Simulation summary

crystal; case; method; remark; E_vac(with adsorbate) − E_vac(without adsorbate) [eV]
α-cristobalite SiO2 (101) with a trimethylsiloxy grafting density of 2.4 nm⁻² and a surface OH density of 2.4 nm⁻²; intact adsorbed MoCl5, surface coverage 0.61 nm⁻²; r²SCAN on r²SCAN+rVV10 geometries; one of several forms of this termination; 0.35
a-HfO2 functionalized with OH at 6.7 groups/nm²; intact adsorbed SiMe3(NHSiMe3), surface coverage 0.84 nm⁻²; r²SCAN on r²SCAN+rVV10 geometries; one small patch, and a learned potential made the glass; -0.17
pristine α-Al2O3(0001); intact adsorbed SiF2, surface coverage 0.73 nm⁻²; r²SCAN on r²SCAN+rVV10 geometries; "partly dissociated, with a bond stretched by over 18%; at best metastable, as a reacted form is lower"; 0.25